Simulation summary

Crystal & Symmetry & System & Method & Remark & Defect formation enthalpy ΔH$_{f}$ [eV] \\
\hline
monoclinic PdMg$_{11}$Ca & C2/m & V$_\text{Pd}^{×}$ defect, 52-atom supercell, referenced to the pure elements & optB86b-vdW & doubtful: it includes the strain energy of another functional's geometry & 2.26 \\